{"compound": "rutile TiO2 with 2 Y for Ti and 1 O vacancy in 8 formula units", "system": "lowest arrangement found, (110) film at +2% biaxial strain, space group Imm2, the ideal rutile cell's axes a ≤ b, single domain at 0 K and fixed strain", "method": "r²SCAN+rVV10 with PBEsol's Born charges and ε∞", "remark": "this method missed its lab check; for one orientation of the dopants; undoped rutile TiO2 comes out much too soft", "lowest principal static k-value": 13.9, "intermediate principal static relative permittivity": 60.3, "largest principal component of the total (electronic + ionic) static dielectric tensor": 92.3}
{"compound": "perovskite cell of 4 SrTiO3 units with 3 of its strontium atoms replaced by barium", "system": "lowest arrangement found, (110) film at +2% biaxial strain, space group Pm, pseudocubic axes a ≤ b, single domain at 0 K and fixed strain", "method": "DFT (LDA)", "remark": "the same calculation in r2SCAN+rVV10 missed its lab check; for one orientation of the dopants; the cell is polar, so this may be a frozen ferroelectric's response; omits the quantum motion that keeps real SrTiO3 non-polar", "lowest principal static k-value": 35.3, "intermediate principal static relative permittivity": 86.1, "largest principal component of the total (electronic + ionic) static dielectric tensor": 90.6}